{"formula": "γ-titanium aluminide", "sg": "P4/mmm", "case": "Na(Ti) center, 1 in 16", "xc": "LDA", "remark": "doubtful: it includes the strain energy of another functional's geometry", "substitutional energy [eV]": 2.21}
{"formula": "Ga1 Mo1 Ta2", "sg": "P4/mmm", "case": "Al(Ga) center, 1 in 8", "xc": "HSE06", "substitutional energy [eV]": 0.03}
{"formula": "Au4 Sc1 V1", "sg": "P4/mmm", "case": "Zn(Au) center (next to 5 Au, 4 Sc and 1 V), 1 in 16", "xc": "r²SCAN", "substitutional energy [eV]": 0.53}
{"formula": "Al3 Cu2", "sg": "P3̄m1", "case": "Zr(Al) center (6-fold site), 1 in 27", "xc": "OFR2", "remark": "doubtful: it includes the strain energy of another functional's geometry", "substitutional energy [eV]": 1.04}
{"formula": "Au1 La2 Rh3 Sb4", "sg": "C222", "case": "Zr(La) center, 1 in 6", "xc": "PBEsol", "substitutional energy [eV]": 2.60}
{"formula": "BaPdRhGe2", "sg": "I-4m2", "case": "Au substituting for Pd, 1 in 5", "xc": "rev-vdW-DF2", "remark": "doubtful: it includes the strain energy of another functional's geometry", "substitutional energy [eV]": 0.75}
{"formula": "CrRh3", "sg": "Pm-3m", "case": "Ni substituting for Cr, 1 in 8", "xc": "PBEsol", "remark": "doubtful", "substitutional energy [eV]": 0.63}
{"formula": "dimolybdenum carbide", "sg": "P3̄1m", "case": "Fe(Mo) center, 1 in 18", "xc": "r2SCAN+rVV10", "substitutional energy [eV]": 0.77}